Within r²SCAN+U, MgCoO2 (space group P21/m) is found to have a mass per unit volume of 5.04 g cm⁻³ and a signed distance to the hull of all other phases (positive above) of 4 meV atom⁻¹.
Within r2SCAN, Nb3Te4 (space group P63/m) is found to have a mass per unit volume of 7.07 g cm⁻³, a signed distance to the hull of all other phases (positive above) of -41 meV atom⁻¹, a cohesive energy per atom of 4.61 eV atom⁻¹ and a total density of states (TDOS) at EF of 0.48 per eV per atom.
BaRh2Cu (space group R3m) was studied in r2SCAN, where its mass per unit volume equals 7.49 g cm⁻³, its signed distance to the hull of all other phases (positive above) equals -21 meV atom⁻¹, its cohesive energy per atom equals 4.35 eV atom⁻¹ and its total density of states (TDOS) at EF equals 0.83 per eV per atom.
Ti3ON3 (space group Cmcm) was studied in r2SCAN, where its mass per unit volume equals 4.91 g cm⁻³, its signed distance to the hull of all other phases (positive above) equals 140 meV atom⁻¹, its cohesive energy per atom equals 6.46 eV atom⁻¹ and its total density of states (TDOS) at EF equals 0.26 per eV per atom.
Within r2SCAN, Al2TeS2 (space group Cc) is found to have a mass per unit volume of 3.23 g cm⁻³, a signed distance to the hull of all other phases (positive above) of 76 meV atom⁻¹ and a cohesive energy per atom of 4.03 eV atom⁻¹.
Within r²SCAN+rVV10, orthorhombic SiP2 (space group Pbam) is found to have a mass per unit volume of 2.41 g cm⁻³, a signed distance to the hull of all other phases (positive above) of 23 meV atom⁻¹ and a cohesive energy per atom of 4.12 eV atom⁻¹.
Within r2SCAN, lithium hexafluoroiridate(IV) (space group P-31m) is found to have a mass per unit volume of 5.69 g cm⁻³, a signed distance to the hull of all other phases (positive above) of 8 meV atom⁻¹ and a cohesive energy per atom of 4.12 eV atom⁻¹.
hexagonal cadmium(II) sulfide was studied in r²SCAN+rVV10, where its mass per unit volume equals 4.79 g cm⁻³ and its cohesive energy per atom equals 2.99 eV atom⁻¹. Experimentally, it has a density of 4.8 g/cm³ (greenockite, specific gravity of mineral) and a cohesive energy of 2.85 eV per atom (Born-Haber cycle).
Within r2SCAN, Ag2CdGeSe4 (space group I-4) is found to have a mass per unit volume of 5.61 g cm⁻³ and a signed distance to the hull of all other phases (positive above) of -1 meV atom⁻¹.
Within r2SCAN, sodium magnesium hydride (space group Pnma) is found to have a mass per unit volume of 1.52 g cm⁻³, a signed distance to the hull of all other phases (positive above) of -16 meV atom⁻¹ and a cohesive energy per atom of 2.26 eV atom⁻¹.
ScNi5P2 (space group Immm) was studied in r2SCAN, where its mass per unit volume equals 6.85 g cm⁻³, its signed distance to the hull of all other phases (positive above) equals 38 meV atom⁻¹, its cohesive energy per atom equals 4.97 eV atom⁻¹ and its total density of states (TDOS) at EF equals 0.65 per eV per atom.
CaGa (space group Cmcm) was studied in r2SCAN, where its mass per unit volume equals 3.54 g cm⁻³, its cohesive energy per atom equals 3.00 eV atom⁻¹ and its total density of states (TDOS) at EF equals 0.444 per eV per atom.